| Formula | Space group | System | Method | Work function [eV] |
|---|---|---|---|---|
| Mn2CoGe | Imm2 | (011) surface, ending in Mn over Ge | DFT (r2SCAN) | 3.48 |
| (0001)-oriented ErCuIn surface | P6̄2m | top layer Cu₂In₃, then Er₃Cu | DFT (r2SCAN) | 4.35 |
| (112̄0)-oriented Ba₃Sr₃As₂P₄ surface | P6̄2m | top layer half a plane of Sr, then 2 Ba | r²SCAN+rVV10 | 2.40 |
| (0001)-oriented ScFeGe surface | P6̄2m | top layer Fe₃Ge₂, then Sc₃Ge | DFT (r2SCAN) | 4.79 |